First-principles data

compound, case, method, remark, total spin population on the Cr atoms [electrons], total spin population on the La atoms [electrons], total spin population on the O atoms [electrons]
hexagonal La₂O₃, "substitutional Cr on the La site, charge state -2, total spin 5/2, approximate point group C1", r2SCAN on HSE06 geometries, this charge is never the stable one; the ground state is unsure, 4.38, 0.18, 0.44